Computed values

Fe4Co (Fmmm), (010)-oriented surface, 5.9-Å-thick slab / r²SCAN / WF: 4.9 eV
NbPtGe (P-6m2), (11-20)-oriented surface, 6.5-Å-thick slab / r²SCAN / WF: 4.6 eV
TiPtAuCu (I-4m2), (100)-oriented surface, 9.7-Å-thick slab / GGA-PBEsol / WF: 5.0 eV
TiW2 (I4/mmm), (001) surface, 9.5 Å film / WC / WF: 4.1 eV
V7W2Mo2 (C2/m), (001)-oriented surface, 17.1-Å-thick slab / optPBE-vdW / WF: 4.3 eV
μ-Ta7Fe6, (10-11)-oriented surface, 4.2-Å-thick slab / r²SCAN (remark: doubtful) / WF: 4.1 eV
Hf3RuPd2, (110) film, about 9 Å thick, with Rh for the outermost Pd / r²SCAN / WF: 4.1 eV
ZrRhAs (P-62m), (10-10) surface, 11.5 Å film / HSE (remark: doubtful: the cell's symmetry or starting geometry may have kept it from a lower structure) / WF: 3.4 eV
Sc3AsTe (P2_1/m), (010)-oriented surface, 7.9-Å-thick slab / HSE / WF: 3.5 eV
WCr, (001) slab, ~12 Å thick, outermost W replaced by Ta / MS-PBEl / WF: 4.2 eV
Zr6Ga2Al, (10-10) slab, ~13 Å thick, indexed on the ordered crystal's axes / GGA-PBEsol / WF: 3.8 eV
MnFe2PtNi2 (P4mm), (110)-oriented surface, 7.4-Å-thick slab / HSE (remark: not the ground state) / WF: 4.5 eV
Hf5N4 (I4/m), (101)-oriented surface, 11.5-Å-thick slab / r2SCAN+SOC / WF: 3.3 eV
BaSi2 (C2/m), (010) surface, 10.4 Å film / r²SCAN / WF: 3.4 eV
La3NPSb (P2_1/m), (001)-oriented surface, 9.2-Å-thick slab / AM05 / WF: 2.4 eV
Co2PtNi8 (C2/m), (001)-oriented surface, 16.1-Å-thick slab / GGA-PBEsol / WF: 4.5 eV
Pd3In (P6_3/mmc), (10-10)-oriented surface, 9.8-Å-thick slab / HSE12 / WF: 4.7 eV
SrMg2PtSi (I4mm), (100)-oriented surface, 8.8-Å-thick slab / GGA-PBEsol / WF: 3.5 eV
BaBi3 (Pm-3m), (111) surface, 5.8 Å film / HISS (remark: doubtful) / WF: 3.3 eV
CrMo3C2N2 (P3m1), (11-20) surface, 4.2 Å film / r²SCAN / WF: 4.2 eV
Pt3Sn (P6_3/mmc), (0001)-oriented surface, 4.6-Å-thick slab / r²SCAN / WF: 5.1 eV
ZrTi5 (P-62m), (10-10)-oriented surface, 17.7-Å-thick slab / r2SCAN+rVV10 / WF: 3.3 eV
BaPdCuGa2 (P4/nmm), (110)-oriented surface, 4.4-Å-thick slab / r²SCAN (remark: doubtful) / WF: 2.8 eV
Fe3PtNi2 (Pmma), (100) surface, 7.3 Å film / r²SCAN / WF: 4.8 eV
CoNiSi (Pnma), (001)-oriented surface, 3.5-Å-thick slab / GGA-PBEsol / WF: 4.5 eV
MgLa3Y2 (P4/mmm), (110)-oriented surface, 10.3-Å-thick slab / GGA-PBEsol / WF: 3.0 eV
Ti2Te3 (C2/m), (100)-oriented surface, 18.0-Å-thick slab / LDA / WF: 4.6 eV
Ti6Ga2O (Fm-3m), (111)-oriented surface, 4.6-Å-thick slab / HSE (remark: doubtful) / WF: 4.7 eV
PdAu2Zn6 (C2/m), (100)-oriented surface, 4.2-Å-thick slab / GGA-PBEsol / WF: 4.2 eV
PdSn, (110) slab, ~10 Å thick, outermost Sn replaced by Pb / GGA-PBEsol / WF: 4.2 eV
AuSn4Sb (C2/c), (001) surface, 5.9 Å film / GGA-PBEsol / WF: 4.3 eV
Ag2In (Pnma), (010) surface, 8.4 Å film / HSE / WF: 4.1 eV